First-principles data

fluorinated bixbyite In2O3(111) at a bridging F coverage of 3.4 nm⁻², F atom (in C5HF6O2; bonded to C; one of 6 alike) of reacted hexafluoroacetylacetone (enol) (split into C5HF6O2 (on In) and H (on O)), adsorbed at an areal density of 0.56/nm² by r²SCAN on r²SCAN+rVV10 geometries (remark: other products may be lower) -> Bader atomic charge q(F) in the electronic ground state -0.67 e, QTAIM charge of F in the presence of the core hole, including the hole's charge 0.06 e, gain in QTAIM electron population of the adsorbate due to the core hole (exaggerates the charge transfer) 0.09, range of initial-state F 1s core-level shifts among like atoms (max − min) 0.52 eV
CaF2 (Fm-3m), vacancy of F next to a vacancy of F, charge 0, atom: F with 4 Ca at 2.33 to 2.41 Å, 2.6 Å from the defect by r2SCAN (remark: leaves out electrons in basins with no nucleus) -> ground-state q_Bader(F) -0.87 e, Δq_Bader(F) relative to the pristine bulk -0.02 e
W2C (#162), fluorine diffusing interstitially, at the top of the highest barrier on the 3D diffusion pathway, 4 W and 3 C neighboring F by r2SCAN -> partial charge on fluorine from Bader analysis -0.79 e, F Bader volume 7.5 Å^3
bare Cu2O (111) substrate, F atom (in C2F3O2; bonded to C; one of 3 alike) of reacted CF3COOH (split into C2F3O2 (on Cu) and H (on O)), adsorbed at an areal density of 0.81/nm² by r²SCAN on r²SCAN+rVV10 geometries (remark: another termination may be more stable; the surface is metastable, as it has a lower form; includes a rearrangement of the slab; other products may be lower; less sure, as electrons probably drifted into a level that the hole pulls down) -> QTAIM charge of F in the presence of the core hole, including the hole's charge 0.08 e, gain in QTAIM electron population of the adsorbate due to the core hole (exaggerates the charge transfer) 0.15
rutile GeO2 (#136), nearest-neighbor F_O–Sb_Ge pair, charge 0, atom: F with 2 Ge at 1.88 to 1.95 Å, 1 Sb at 2.35 Å and 3 O at 2.37 to 2.43 Å, part of the defect by r2SCAN -> ground-state q_Bader(F) -0.80 e
adsorbate-free β-Si3N4(0001), F atom (in C2F3; bonded to C; F-C 1.37 Å; one of 2 alike) of reacted hexafluorobutadiene (split into C2F3 (on N and Si), C2F2 (on N and Si) and F (on Si)), adsorbed at an areal density of 0.67/nm² by r²SCAN on r²SCAN+rVV10 geometries (remark: the surface is metastable, as it has a lower form; other products may be lower; less sure, as electrons probably drifted into a level that the hole pulls down) -> QTAIM charge of F in the presence of the core hole, including the hole's charge 0.06 e, gain in QTAIM electron population of the adsorbate due to the core hole (exaggerates the charge transfer) 0.41
AlN (0001) face with adsorbed fluorine (F/top-layer Al atomic ratio = 0.75), surface F atom (bonded to Al; 0.1 Å below the adsorbate-free surface's top heavy atom; F-Al 1.68 Å) beside intact adsorbed HCl, adsorbed at an areal density of 1.00/nm² by r²SCAN on r²SCAN+rVV10 geometries (remark: the slab has an unscreened polarization field; at best metastable, as a reacted form is lower; a bond of the surface opens) -> Bader atomic charge q(F) in the electronic ground state -0.87 e, QTAIM charge of F in the presence of the core hole, including the hole's charge -0.02 e
NbB2 (#191), F bound to the B vacancy, nearest neighbors of F: 1 B by r2SCAN (remark: the real crystal is probably full of vacancies, unlike this ideal one) -> partial charge on fluorine from Bader analysis -0.96 e, F Bader volume 8.1 Å^3
bare GaN (10-10) substrate, F atom (in F5W; bonded to W; F-W 1.88 Å) of the adsorbed product of the step WF6 → WF5* + F*, adsorbed at an areal density of 1.01/nm² by r²SCAN on r²SCAN+rVV10 geometries (remark: the product may have lower forms) -> Bader atomic charge q(F) in the electronic ground state -0.59 e
ZrN (Fm-3m), F on N's site at the coherent twin boundary through the cations on (111) by r2SCAN -> Bader charge of F at the site nearest the fault plane -0.92 e, d_min(F–X) at the site nearest the fault plane, X = any neighboring atom 2.403 angstrom, net atomic charge of F from Bader analysis, far from the fault -0.93 e, d_NN(F) far from the fault 2.478 angstrom, relaxation volume at a bulk-like site far from the fault plane 4.2 Å^3